Simulation summary

Al2SiS (I-42d); HSE06+SOC; intrinsic carrier concentration n_i at T = 900 K 3.2e+15 cm^-3
Ag8SF6 (R-3); HSE06+SOC; intrinsic carrier concentration n_i at T = 600 K 3e+15 cm^-3; intrinsic carrier concentration n_i at T = 900 K 1.9e+17 cm^-3
SnAu2SrS4 (No. 23); HSE06+SOC; intrinsic carrier concentration n_i at T = 900 K 3.5e+15 cm^-3
SiAsTe3 (No. 148); HSE06+SOC; intrinsic carrier concentration n_i at T = 600 K 7.4e+15 cm^-3; intrinsic carrier concentration n_i at T = 900 K 3.3e+17 cm^-3
BiSb3Te6 (No. 166); r²SCAN+SOC (remark: The undoped crystal's own electrons and holes change the coefficient by 10 μV/K or more up to 10¹⁸ per cm³ at 300 K, up to 10¹⁹ at 600 K and up to 10²⁰ at 900 K, and the second set's often at heavier doping and lower temperature too. Those values hang on the gap, and on giving electrons and holes the same relaxation time. r2SCAN usually makes a gap too narrow. HSE06 gives these bands a gap of 0.14 eV); intrinsic carrier concentration n_i at T = 300 K 1.1e+18 cm^-3; intrinsic carrier concentration n_i at T = 600 K 1.2e+19 cm^-3; intrinsic carrier concentration n_i at T = 900 K 3.6e+19 cm^-3
SnCaSeS (No. 25); HSE06+SOC; intrinsic carrier concentration n_i at T = 300 K 1.2e+17 cm^-3; intrinsic carrier concentration n_i at T = 600 K 1.4e+18 cm^-3; intrinsic carrier concentration n_i at T = 900 K 4.5e+18 cm^-3
Zr2TlC (P63/mmc); r²SCAN+SOC (remark: The undoped crystal's own electrons and holes change the coefficient by 10 μV/K or more up to 10²¹ per cm³ at 300 K, up to 10²¹ at 600 K and up to 10²¹ at 900 K, and the second set's often at heavier doping and lower temperature too. Those values hang on the overlap, and on giving electrons and holes the same relaxation time. r2SCAN can close a real gap. HSE06 gives these bands no gap); intrinsic carrier concentration n_i at T = 300 K 7.6e+21 cm^-3; intrinsic carrier concentration n_i at T = 600 K 7.6e+21 cm^-3; intrinsic carrier concentration n_i at T = 900 K 7.6e+21 cm^-3
NiSi64 (No. 215); HSE06+SOC; intrinsic carrier concentration n_i at T = 600 K 4.9e+15 cm^-3; intrinsic carrier concentration n_i at T = 900 K 2.5e+17 cm^-3
Sb2Te2Se (R3m); HSE06+SOC; intrinsic carrier concentration n_i at T = 300 K 1.1e+16 cm^-3; intrinsic carrier concentration n_i at T = 600 K 8.5e+17 cm^-3; intrinsic carrier concentration n_i at T = 900 K 6.3e+18 cm^-3
CdDy2Ge2 (No. 127); r²SCAN+SOC (remark: The undoped crystal's own electrons and holes change the coefficient by 10 μV/K or more up to 10²¹ per cm³ at 300 K, up to 10²¹ at 600 K and up to 10²¹ at 900 K, and the second set's often at heavier doping and lower temperature too. Those values hang on the overlap, and on giving electrons and holes the same relaxation time. r2SCAN can close a real gap. In the DFT code and without spin-orbit coupling, HSE06 gives these bands no gap); intrinsic carrier concentration n_i at T = 300 K 1.3e+21 cm^-3; intrinsic carrier concentration n_i at T = 600 K 1.3e+21 cm^-3; intrinsic carrier concentration n_i at T = 900 K 1.4e+21 cm^-3
In3Cs2 (No. 139); r²SCAN+SOC (remark: The undoped crystal's own electrons and holes change the coefficient by 10 μV/K or more up to 10²⁰ per cm³ at 300 K, up to 10²⁰ at 600 K and up to 10²⁰ at 900 K, and the second set's often at heavier doping and lower temperature too. Those values, of which some even have their sign reversed, hang on the gap, and on giving electrons and holes the same relaxation time. r2SCAN can close a real gap. HSE06 gives these bands a gap of 0.16 eV); intrinsic carrier concentration n_i at T = 300 K 1e+19 cm^-3; intrinsic carrier concentration n_i at T = 600 K 2.9e+19 cm^-3; intrinsic carrier concentration n_i at T = 900 K 5.7e+19 cm^-3
Al2CaGe2 (No. 164); HSE06+SOC; intrinsic carrier concentration n_i at T = 300 K 4.3e+19 cm^-3; intrinsic carrier concentration n_i at T = 600 K 6.9e+19 cm^-3; intrinsic carrier concentration n_i at T = 900 K 1.1e+20 cm^-3
rock-salt ErSb (Fm-3m); HSE06; intrinsic carrier concentration n_i at T = 300 K 4.3e+20 cm^-3; intrinsic carrier concentration n_i at T = 600 K 4.4e+20 cm^-3; intrinsic carrier concentration n_i at T = 900 K 4.7e+20 cm^-3
CdS (cadmium sulphide) (No. 160); r²SCAN+SOC; intrinsic carrier concentration n_i at T = 900 K 1.7e+15 cm^-3
PdNa2Se2 (No. 36); r²SCAN+SOC (remark: The undoped crystal's own electrons and holes change the coefficient by 10 μV/K or more up to 10¹⁹ per cm³ at 900 K, and the second set's often at heavier doping and lower temperature too. Those values, of which some even have their sign reversed, hang on the gap, and on giving electrons and holes the same relaxation time. r2SCAN usually makes a gap too narrow. HSE06 gives these bands a gap of 1.54 eV); intrinsic carrier concentration n_i at T = 600 K 3.6e+16 cm^-3; intrinsic carrier concentration n_i at T = 900 K 1.4e+18 cm^-3
BiAgSeS (No. 186); r²SCAN+SOC (remark: The undoped crystal's own electrons and holes change the coefficient by 10 μV/K or more up to 10¹⁹ per cm³ at 600 K and up to 10²⁰ at 900 K, and the second set's often at heavier doping and lower temperature too. Those values, of which some even have their sign reversed, hang on the gap, and on giving electrons and holes the same relaxation time. r2SCAN usually makes a gap too narrow. HSE06 gives these bands a gap of 0.85 eV); intrinsic carrier concentration n_i at T = 600 K 3.6e+17 cm^-3; intrinsic carrier concentration n_i at T = 900 K 4.9e+18 cm^-3